Simulation summary

r²SCAN on r²SCAN+rVV10 geometries gives an F atom (in C5HF6O2; bonded to C; one of 6 alike) of reacted hexafluoroacetylacetone (enol) (split into C5HF6O2 (on Hf) and H (on O)) on hydroxylated m-HfO₂(1̄11) with 2.3 terminal OH, 2.3 bridging OH and 2.3 H₂O per nm² (at a coverage of 0.76/nm²) (remark: other products may be lower) a Bader charge on F in the ground state of -0.67 e, an atoms-in-molecules (AIM) charge on F with the core vacancy present and its charge counted of 0.07 e, a Bader electron gain ΔN of the adsorbate in response to core ionization (overestimates the transferred charge) of 0.09 and a spread of the F 1s initial-state shifts across like atoms (highest minus lowest) of 0.30 eV.